{"formula": "amorphous indium-gallium oxide (1:2 In:Ga)", "case": "O atom (bonded to 1 In and 2 Ga; 3.82 Å from the defect) at interstitial H (charge +1; as a hydroxyl; nearest metals Ga at 2.5 Å, Ga at 2.6 Å, Ga at 2.8 Å, Ga at 2.9 Å and In at 3.1 Å)", "xc": "r2SCAN meta-GGA", "remark": "not checked against measurements; a learned potential made the glass; includes a lasting rearrangement of the glass; without the cell's charged background, about 0.2 eV higher per unit of positive charge; with the core hole its sign may differ", "initial-state O 1s binding-energy shift (relative to its element's mean in the defect-free film) [eV]": -0.09, "initial-state O 1s binding-energy shift (relative to the same atom without the defect) [eV]": 0.24}
{"formula": "amorphous indium-gallium oxide (1:5 In:Ga)", "case": "O atom (bonded to 1 In and 2 Ga; 3.47 Å from the defect) at an O vacancy holding one H (charge -1; as H on metal; the missing O was bonded to 4 Ga; nearest metals Ga at 1.4 Å, Ga at 1.8 Å, Ga at 2.3 Å, Ga at 2.5 Å and Ga at 3.3 Å)", "xc": "r2SCAN meta-GGA", "remark": "not checked against measurements; a learned potential made the glass; it may ionize in a larger cell; metals trap two of the electrons, and in HSE06 such forms are almost never as stable as charge +1; without the cell's charged background, about 0.2 eV higher per unit of positive charge; with the core hole its sign may differ", "initial-state O 1s binding-energy shift (relative to its element's mean in the defect-free film) [eV]": -0.64, "initial-state O 1s binding-energy shift (relative to the same atom without the defect) [eV]": -0.07}
{"formula": "amorphous oxide with a metal composition of In:Ga:Zn = 3:2:1", "case": "O atom (bonded to 2 In and 1 Ga; 3.17 Å from the defect) at interstitial H (charge +1; as a hydroxyl; nearest metals Ga at 2.2 Å, Ga at 2.4 Å, Zn at 2.5 Å, In at 3.0 Å and In at 3.0 Å)", "xc": "r2SCAN meta-GGA", "remark": "not checked against measurements; a learned potential made the glass; without the cell's charged background, about 0.2 eV higher per unit of positive charge; with the core hole its sign may differ", "initial-state O 1s binding-energy shift (relative to its element's mean in the defect-free film) [eV]": 0.29, "initial-state O 1s binding-energy shift (relative to the same atom without the defect) [eV]": -0.05}